DFT results

| Compound | Case | Functional | Remark | Result |
|---|---|---|---|---|
| octafluorocyclobutane adsorbed on amorphous SiO2 with 4.1 Si-CH3 per nm² | coverage 0.69 per nm², intact | RPBE-D3//r²SCAN+rVV10 | not checked against measurements; one small patch, and a learned potential made the glass | Ead (negative values indicate attraction to the surface) -0.22 eV |
| water interstitial (H2O or 2 OH) in a-InGaZnO4 (low density, 5.53 g cm⁻³) | at a site beside a void where it rests at charge 0 as two hydroxyls, with O bonded to In at 2.14 Å, In at 2.21 Å, In at 2.26 Å, and O bonded to In at 2.14 Å, In at 2.20 Å, Fermi level at the conduction band minimum, against water vapour | HSE06 (relaxed in HSE06) | a learned potential made the glass; not checked against measurements, and a related check on crystals missed; without dispersion; one site in one model | formation energy at charge 0 -1.29 eV |
| dissociation of ClOF into ClF and O in the gas phase | - | ωB97M-V//ωB97X-D3(BJ) | not checked against measurements | bond cleavage energy at 0 K 1.67 eV |
| 2H-MoS2 (space group P63/mmc) with P replacing 1% of the S atoms (3.7×10²⁰ cm⁻³) | bulk layered crystal, periodic array of neutral dopants, at the undoped r2SCAN+rVV10 lattice, no spin-orbit coupling | TASK on r²SCAN+rVV10 geometries | the same calculation in HSE06 missed its lab check; the band edge that is followed isn't the host's outermost in this method | calculated carrier-induced bandgap shift at matched hole density (undoped host, uniform neutralising background) 0.003 eV |